Simulation summary

| compound | symmetry | theory | result |
|---|---|---|---|
| Nb7Ir6 | R-3m, no. 166 | r2SCAN meta-GGA | ħω_p 2.86 eV; vF,rms 2.51 ×10⁵ m/s; ρλ 16.1 ×10⁻¹⁶ Ω m²; minimum plasma energy ħω_p 2.73 eV; Drude plasma energy (maximum over directions) 2.93 eV; product of resistivity and electron mean free path along the most favourable axis 15.3 ×10⁻¹⁶ Ω m² |
| Y2Ni2In | Cmmm | r2SCAN meta-GGA | ħω_p 4.33 eV; vF,rms 5.34 ×10⁵ m/s; ρλ 14.6 ×10⁻¹⁶ Ω m²; minimum plasma energy ħω_p 2.67 eV; Drude plasma energy (maximum over directions) 5.10 eV; product of resistivity and electron mean free path along the most favourable axis 10.4 ×10⁻¹⁶ Ω m² |
| Ag2AuSb | I4/mmm, no. 139 | r2SCAN meta-GGA | ħω_p 7.16 eV; vF,rms 10.9 ×10⁵ m/s; ρλ 10.8 ×10⁻¹⁶ Ω m²; minimum plasma energy ħω_p 6.70 eV; Drude plasma energy (maximum over directions) 7.39 eV; product of resistivity and electron mean free path along the most favourable axis 10.3 ×10⁻¹⁶ Ω m² |
| Li3Cr2PaTe6 | C2/m | r2SCAN+rVV10 | ħω_p 1.35 eV; vF,rms 2.49 ×10⁵ m/s; ρλ 72.6 ×10⁻¹⁶ Ω m²; minimum plasma energy ħω_p 0.66 eV; Drude plasma energy (maximum over directions) 1.68 eV; product of resistivity and electron mean free path along the most favourable axis 48.9 ×10⁻¹⁶ Ω m² |
| UOs2 | P63/mmc | r2SCAN meta-GGA | ħω_p 2.99 eV; vF,rms 2.31 ×10⁵ m/s; ρλ 14.1 ×10⁻¹⁶ Ω m²; minimum plasma energy ħω_p 2.28 eV; Drude plasma energy (maximum over directions) 4.06 eV; product of resistivity and electron mean free path along the most favourable axis 8.32 ×10⁻¹⁶ Ω m² |
| NiVTe | P-3m1, no. 164 | r2SCAN+rVV10 | ħω_p 1.53 eV; vF,rms 1.50 ×10⁵ m/s; ρλ 36.4 ×10⁻¹⁶ Ω m²; minimum plasma energy ħω_p 0.75 eV; Drude plasma energy (maximum over directions) 1.80 eV; product of resistivity and electron mean free path along the most favourable axis 28.1 ×10⁻¹⁶ Ω m² |
| Pt2Ag3Au3 | Immm, no. 71 | r2SCAN meta-GGA | ħω_p 6.32 eV; vF,rms 8.36 ×10⁵ m/s; ρλ 11.0 ×10⁻¹⁶ Ω m²; minimum plasma energy ħω_p 6.09 eV; Drude plasma energy (maximum over directions) 6.57 eV; product of resistivity and electron mean free path along the most favourable axis 9.90 ×10⁻¹⁶ Ω m² |
| MoFe3Pt4 | Pmma | r2SCAN meta-GGA | ħω_p 3.29 eV; vF,rms 3.54 ×10⁵ m/s; ρλ 18.2 ×10⁻¹⁶ Ω m²; minimum plasma energy ħω_p 2.78 eV; Drude plasma energy (maximum over directions) 3.55 eV; product of resistivity and electron mean free path along the most favourable axis 15.3 ×10⁻¹⁶ Ω m² |
| Hf3CBi2 | Immm, no. 71 | r2SCAN+rVV10 | ħω_p 4.06 eV; vF,rms 5.32 ×10⁵ m/s; ρλ 17.3 ×10⁻¹⁶ Ω m²; minimum plasma energy ħω_p 2.19 eV; Drude plasma energy (maximum over directions) 5.64 eV; product of resistivity and electron mean free path along the most favourable axis 9.23 ×10⁻¹⁶ Ω m² |
| HfP2 | I4/mcm, no. 140 | r2SCAN meta-GGA | ħω_p 3.33 eV; vF,rms 7.41 ×10⁵ m/s; ρλ 33.3 ×10⁻¹⁶ Ω m²; minimum plasma energy ħω_p 3.03 eV; Drude plasma energy (maximum over directions) 3.87 eV; product of resistivity and electron mean free path along the most favourable axis 25.2 ×10⁻¹⁶ Ω m² |
| CaNi6Ga6 | Immm, no. 71 | r2SCAN meta-GGA | ħω_p 3.87 eV; vF,rms 3.89 ×10⁵ m/s; ρλ 14.5 ×10⁻¹⁶ Ω m²; minimum plasma energy ħω_p 2.57 eV; Drude plasma energy (maximum over directions) 5.35 eV; product of resistivity and electron mean free path along the most favourable axis 8.65 ×10⁻¹⁶ Ω m² |
| LaZnIn2 | Cmcm, no. 63 | r2SCAN meta-GGA | ħω_p 2.45 eV; vF,rms 4.16 ×10⁵ m/s; ρλ 38.1 ×10⁻¹⁶ Ω m²; minimum plasma energy ħω_p 2.15 eV; Drude plasma energy (maximum over directions) 2.64 eV; product of resistivity and electron mean free path along the most favourable axis 34.6 ×10⁻¹⁶ Ω m² |
| Mg2WPt9 | P4/mmm, no. 123 | r2SCAN meta-GGA | ħω_p 3.36 eV; vF,rms 3.34 ×10⁵ m/s; ρλ 16.4 ×10⁻¹⁶ Ω m²; minimum plasma energy ħω_p 2.36 eV; Drude plasma energy (maximum over directions) 3.76 eV; product of resistivity and electron mean free path along the most favourable axis 13.4 ×10⁻¹⁶ Ω m² |
| TiMoN2 | P4/mmm, no. 123 | r2SCAN meta-GGA | ħω_p 6.13 eV; vF,rms 5.49 ×10⁵ m/s; ρλ 7.32 ×10⁻¹⁶ Ω m²; minimum plasma energy ħω_p 5.98 eV; Drude plasma energy (maximum over directions) 6.43 eV; product of resistivity and electron mean free path along the most favourable axis 6.86 ×10⁻¹⁶ Ω m² |
| ScMgRhIr | F-43m | r2SCAN meta-GGA | ħω_p 6.67 eV; vF,rms 8.09 ×10⁵ m/s; ρλ 9.14 ×10⁻¹⁶ Ω m² |
| NbRuRhPt | Pmmm, no. 47 | r2SCAN meta-GGA | ħω_p 5.51 eV; vF,rms 6.17 ×10⁵ m/s; ρλ 10.5 ×10⁻¹⁶ Ω m²; minimum plasma energy ħω_p 5.09 eV; Drude plasma energy (maximum over directions) 6.11 eV; product of resistivity and electron mean free path along the most favourable axis 8.60 ×10⁻¹⁶ Ω m² |
| Ti4V2Mo | R-3m, no. 166 | r2SCAN meta-GGA | ħω_p 2.95 eV; vF,rms 3.04 ×10⁵ m/s; ρλ 18.5 ×10⁻¹⁶ Ω m²; minimum plasma energy ħω_p 2.88 eV; Drude plasma energy (maximum over directions) 3.10 eV; product of resistivity and electron mean free path along the most favourable axis 17.8 ×10⁻¹⁶ Ω m² |
| TiV2Se4S2 | P3m1, no. 156 | r2SCAN+rVV10 | ħω_p 0.45 eV; vF,rms 1.07 ×10⁵ m/s; ρλ 294 ×10⁻¹⁶ Ω m²; minimum plasma energy ħω_p 0.09 eV; Drude plasma energy (maximum over directions) 0.55 eV; product of resistivity and electron mean free path along the most favourable axis 200 ×10⁻¹⁶ Ω m² |
| Sr3Au6Sn5 | Pmmn, no. 59 | r2SCAN meta-GGA | ħω_p 3.34 eV; vF,rms 5.25 ×10⁵ m/s; ρλ 26.1 ×10⁻¹⁶ Ω m²; minimum plasma energy ħω_p 2.58 eV; Drude plasma energy (maximum over directions) 4.17 eV; product of resistivity and electron mean free path along the most favourable axis 16.5 ×10⁻¹⁶ Ω m² |
| MgNb4S8 | P63/mmc | r2SCAN meta-GGA | ħω_p 1.73 eV; vF,rms 2.56 ×10⁵ m/s; ρλ 45.6 ×10⁻¹⁶ Ω m²; minimum plasma energy ħω_p 0.65 eV; Drude plasma energy (maximum over directions) 2.07 eV; product of resistivity and electron mean free path along the most favourable axis 32.2 ×10⁻¹⁶ Ω m² |
| BaRu2BP | I4mm, no. 107 | r2SCAN meta-GGA | ħω_p 2.69 eV; vF,rms 5.19 ×10⁵ m/s; ρλ 35.7 ×10⁻¹⁶ Ω m²; minimum plasma energy ħω_p 2.08 eV; Drude plasma energy (maximum over directions) 2.95 eV; product of resistivity and electron mean free path along the most favourable axis 29.8 ×10⁻¹⁶ Ω m² |
| Ni8In2As | P4/mmm, no. 123 | r2SCAN meta-GGA | ħω_p 2.84 eV; vF,rms 2.42 ×10⁵ m/s; ρλ 19.3 ×10⁻¹⁶ Ω m²; minimum plasma energy ħω_p 2.77 eV; Drude plasma energy (maximum over directions) 2.87 eV; product of resistivity and electron mean free path along the most favourable axis 18.0 ×10⁻¹⁶ Ω m² |
| CaLa2SnN | P4/mmm | r2SCAN+rVV10 | ħω_p 3.21 eV; vF,rms 4.79 ×10⁵ m/s; ρλ 23.3 ×10⁻¹⁶ Ω m²; minimum plasma energy ħω_p 3.16 eV; Drude plasma energy (maximum over directions) 3.23 eV; product of resistivity and electron mean free path along the most favourable axis 22.9 ×10⁻¹⁶ Ω m² |
| ScMg2Zn | Cmcm, no. 63 | r2SCAN meta-GGA | ħω_p 4.10 eV; vF,rms 4.81 ×10⁵ m/s; ρλ 15.2 ×10⁻¹⁶ Ω m²; minimum plasma energy ħω_p 3.81 eV; Drude plasma energy (maximum over directions) 4.29 eV; product of resistivity and electron mean free path along the most favourable axis 14.1 ×10⁻¹⁶ Ω m² |
| Ag2AuZn | P4/mmm | r2SCAN meta-GGA | ħω_p 8.32 eV; vF,rms 12.8 ×10⁵ m/s; ρλ 9.34 ×10⁻¹⁶ Ω m²; minimum plasma energy ħω_p 8.25 eV; Drude plasma energy (maximum over directions) 8.36 eV; product of resistivity and electron mean free path along the most favourable axis 9.24 ×10⁻¹⁶ Ω m² |
| BaMgRhIn3 | Pmma, no. 51 | r2SCAN meta-GGA | ħω_p 3.84 eV; vF,rms 5.01 ×10⁵ m/s; ρλ 18.1 ×10⁻¹⁶ Ω m²; minimum plasma energy ħω_p 3.21 eV; Drude plasma energy (maximum over directions) 4.14 eV; product of resistivity and electron mean free path along the most favourable axis 16.3 ×10⁻¹⁶ Ω m² |
| NbZn | P4/mmm, no. 123 | r2SCAN meta-GGA | ħω_p 5.80 eV; vF,rms 6.81 ×10⁵ m/s; ρλ 10.3 ×10⁻¹⁶ Ω m²; minimum plasma energy ħω_p 3.44 eV; Drude plasma energy (maximum over directions) 6.67 eV; product of resistivity and electron mean free path along the most favourable axis 8.02 ×10⁻¹⁶ Ω m² |
| CaMn2C2 | Fddd, no. 70 | r2SCAN meta-GGA | ħω_p 2.14 eV; vF,rms 2.07 ×10⁵ m/s; ρλ 23.7 ×10⁻¹⁶ Ω m²; minimum plasma energy ħω_p 2.07 eV; Drude plasma energy (maximum over directions) 2.26 eV; product of resistivity and electron mean free path along the most favourable axis 20.0 ×10⁻¹⁶ Ω m² |
| Pd16Se7 | I-43m, no. 217 | r2SCAN meta-GGA | ħω_p 1.99 eV; vF,rms 1.95 ×10⁵ m/s; ρλ 26.1 ×10⁻¹⁶ Ω m² |
| Pd8Sb2As | C2/m, no. 12 | r2SCAN meta-GGA | ħω_p 4.18 eV; vF,rms 6.15 ×10⁵ m/s; ρλ 18.0 ×10⁻¹⁶ Ω m²; minimum plasma energy ħω_p 3.07 eV; Drude plasma energy (maximum over directions) 4.64 eV; product of resistivity and electron mean free path along the most favourable axis 13.9 ×10⁻¹⁶ Ω m² |
| ZrCo2Si2 | I4/mmm, no. 139 | r2SCAN meta-GGA | ħω_p 4.45 eV; vF,rms 4.96 ×10⁵ m/s; ρλ 12.9 ×10⁻¹⁶ Ω m²; minimum plasma energy ħω_p 3.76 eV; Drude plasma energy (maximum over directions) 5.58 eV; product of resistivity and electron mean free path along the most favourable axis 8.70 ×10⁻¹⁶ Ω m² |
| Ni2Cu8Au | C2/m, no. 12 | r2SCAN meta-GGA | ħω_p 5.81 eV; vF,rms 5.95 ×10⁵ m/s; ρλ 9.23 ×10⁻¹⁶ Ω m²; minimum plasma energy ħω_p 5.70 eV; Drude plasma energy (maximum over directions) 5.97 eV; product of resistivity and electron mean free path along the most favourable axis 9.20 ×10⁻¹⁶ Ω m² |